First-principles data

According to DFT (PBEsol), rhombohedral Cd5 S2 Se3 (space group R3m, rhombohedral) has a volume per atom of 27 Å3/atom. According to DFT (r2SCAN), Sc2MgGa (space group Fm-3m) has a volume per atom of 20 Å3/atom. According to DFT (PBEsol), monoclinic indium scandium oxide (InSc3O6) (space group Cm, monoclinic) has a volume per atom of 12 Å3/atom. According to DFT (r2SCAN), YScIrZn (space group F-43m) has a volume per atom of 19 Å3/atom. At the SCAN+rVV10 level, Hf4Ti2SiGe3 (space group Amm2) shows a volume per atom of 17 Å3/atom. According to SevenNet-0 (machine-learned potential), tetragonal gold gallium selenide (AuGaSe2) (space group P4_2/m, tetragonal) has a volume per atom of 34 Å3/atom. At the DFT (r2SCAN) level, orthorhombic Cd1 Hg2 S1 Se2 (space group Cmc2_1, orthorhombic) shows a volume per atom of 28 Å3/atom. At the r2SCAN+rVV10 level, monoclinic magnesium niobium oxide (Mg2Nb2O7) (space group C2/m, monoclinic) shows a volume per atom of 13 Å3/atom.